formula & space group & expt. & theory & result \\
\hline
Cs$_{2}$Hg$_{5}$Cd & Cmcm, No. 63 & - & r2SCAN+rVV10 & mass density 7.41 g/cm^3; decomposition energy (negative if stable) 88 meV atom⁻¹; atomization energy per atom 0.98 eV atom⁻¹; N(E$_{F}$) 0.32 per eV per atom \\
ZrCu$_{3}$Hg$_{5}$ & I4mm, No. 107 & - & r2SCAN+rVV10 & mass density 13.48 g/cm^3; atomization energy per atom 2.42 eV atom⁻¹; N(E$_{F}$) 0.351 per eV per atom \\
ThSbSe & P4/nmm, No. 129 & - & r2SCAN+rVV10 & mass density 9.02 g/cm^3; decomposition energy (negative if stable) 26 meV atom⁻¹; atomization energy per atom 5.42 eV atom⁻¹; N(E$_{F}$) 0.43 per eV per atom \\
AlSbSe$_{3}$ & Cmc2$_{1}$, No. 36 & - & r2SCAN+rVV10 & mass density 4.65 g/cm^3; decomposition energy (negative if stable) 32 meV atom⁻¹; atomization energy per atom 3.54 eV atom⁻¹ \\
NbTeI & R3m, No. 160 & - & r2SCAN+rVV10 & mass density 6.91 g/cm^3; decomposition energy (negative if stable) 53 meV atom⁻¹; atomization energy per atom 4.14 eV atom⁻¹ \\
BaGeN$_{2}$ & I$\bar{4}$2d, No. 122 & - & DFT-r2SCAN & mass density 6.27 g/cm^3; decomposition energy (negative if stable) 60 meV atom⁻¹; atomization energy per atom 4.50 eV atom⁻¹ \\
K$_{2}$NbOBr$_{5}$ & P4mm, No. 99 & - & r2SCAN+rVV10 & mass density 3.93 g/cm^3; decomposition energy (negative if stable) 117 meV atom⁻¹; atomization energy per atom 3.75 eV atom⁻¹; N(E$_{F}$) 0.30 per eV per atom \\
CdHTeF & P6cc, No. 184 & - & DFT-r2SCAN & mass density 4.75 g/cm^3; decomposition energy (negative if stable) 67 meV atom⁻¹; atomization energy per atom 2.68 eV atom⁻¹ \\
sodium tetrafluorobromate(III) & I4/mcm, No. 140 & - & DFT-r2SCAN & mass density 3.50 g/cm^3; decomposition energy (negative if stable) -80 meV atom⁻¹; atomization energy per atom 2.66 eV atom⁻¹ \\
Cs$_{2}$Ca$_{2}$Zn$_{2}$Te$_{7}$ & C2/m, No. 12 & - & r2SCAN+rVV10 & mass density 4.99 g/cm^3; atomization energy per atom 3.13 eV atom⁻¹ \\
Li$_{2}$Sr$_{2}$MoN$_{4}$ & P$\bar{1}$, No. 2 & - & DFT-PBEsol & mass density 3.58 g/cm^3 \\
elpasolite Cs2LiYCl6 & Fm-3m & density = 3.31 g/cm³ & DFT-r2SCAN & mass density 3.30 g/cm^3; atomization energy per atom 3.95 eV atom⁻¹ \\
Zn$_{3}$Se$_{6}$O$_{13}$ & C2/c, No. 15 & - & DFT-r2SCAN & mass density 4.46 g/cm^3; decomposition energy (negative if stable) 79 meV atom⁻¹; atomization energy per atom 3.50 eV atom⁻¹ \\
AlSeCl & Pnma & AlSeCl (monoclinic, P21/m): density = 2.43 g/cm³ & r2SCAN+rVV10 & mass density 3.04 g/cm^3; atomization energy per atom 3.96 eV atom⁻¹ \\
Hf2CBi & P63/mmc & - & DFT-r2SCAN & mass density 13.23 g/cm^3; decomposition energy (negative if stable) 28 meV atom⁻¹; atomization energy per atom 6.32 eV atom⁻¹; N(E$_{F}$) 0.41 per eV per atom \\
NaAu$_{2}$P & I4$_{1}$/amd, No. 141 & - & r2SCAN+rVV10 & mass density 8.84 g/cm^3; decomposition energy (negative if stable) -20 meV atom⁻¹; atomization energy per atom 3.41 eV atom⁻¹ \\
sodium tetrachloroiodate & C2/m, No. 12 & - & DFT-r2SCAN & mass density 2.75 g/cm^3; decomposition energy (negative if stable) 30 meV atom⁻¹; atomization energy per atom 2.12 eV atom⁻¹ \\
Ca$_{2}$TaWN$_{4}$ & P$\bar{6}$m2, No. 187 & - & DFT-r2SCAN & mass density 8.98 g/cm^3; decomposition energy (negative if stable) 47 meV atom⁻¹; atomization energy per atom 6.13 eV atom⁻¹; N(E$_{F}$) 0.23 per eV per atom \\
CsNbSe$_{3}$ & Cmc2$_{1}$, No. 36 & - & r2SCAN+rVV10 & mass density 5.08 g/cm^3 \\
silicon diselenide & Pna2$_{1}$, No. 33 & SiSe2 (Ibam): density = 3.65 g/cm³; SiSe2 (phase not stated): cohesive energy = 3.61 eV per atom (heats of formation) & r2SCAN+rVV10 & mass density 4.07 g/cm^3; decomposition energy (negative if stable) 33 meV atom⁻¹; atomization energy per atom 3.88 eV atom⁻¹ \\
SrAuBi & P6$_{3}$mc, No. 186 & - & DFT-r2SCAN & mass density 9.13 g/cm^3; decomposition energy (negative if stable) -68 meV atom⁻¹; atomization energy per atom 3.35 eV atom⁻¹; N(E$_{F}$) 0.04 per eV per atom \\
chromium disilicide & I4/mmm, No. 139 & CrSi2 (hexagonal, P6222): density = 4980 kg/m³ & DFT-r2SCAN & mass density 5.16 g/cm^3; decomposition energy (negative if stable) -123 meV atom⁻¹; atomization energy per atom 4.54 eV atom⁻¹; N(E$_{F}$) 0.05 per eV per atom \\
LaYO$_{2}$Te & Cmcm, No. 63 & - & DFT-r2SCAN & mass density 6.16 g/cm^3; decomposition energy (negative if stable) 9 meV atom⁻¹; atomization energy per atom 6.47 eV atom⁻¹ \\
In2Te2S & Cc & - & r2SCAN+rVV10 & mass density 5.21 g/cm^3; decomposition energy (negative if stable) 39 meV atom⁻¹; atomization energy per atom 3.17 eV atom⁻¹ \\